Crystal & Case & Method & Remark & Molecular adsorption energy (negative if bound) [eV] \\
\hline
methylated amorphous SiO2 (a model of SiOCH), with 2.8 Si-CH3 and 1.4 OH per nm² & tetrakis(dimethylamido)molybdenum adsorbed, 1.45 nm² cell & r2SCAN+rVV10 & not checked against measurements; one patch of a glass that a learned potential made; the slab may have a lower form & -0.93 \\